DFT results

## monoclinic V$_2$CoSe$_4$ (space group C2/m), uniaxially strained by +2% along [100], zero transverse strain
DFT-PBEsol results
average DOS within approximately ±0.2 eV of the Fermi level: 0.785 states/eV per atom
strain energy E$_s$: 3.868 meV/atom
uniaxial stress (tension positive): 3.646 GPa

## rhombohedral AlInS$_3$ (space group R3c), -2% biaxial strain parallel to (0001)
PBE0@PBE results
calculated smallest direct gap: 3.592 eV